| compound | method | remark | thermodynamic threshold energy at 0 K [eV] |
|---|---|---|---|
| the gas-phase dissociative electron attachment e⁻ + SiMeI3 → SiMeI2 + I⁻ | PBE0-D3(BJ)//ωB97X-D3(BJ) | not checked against measurements | 0.05 |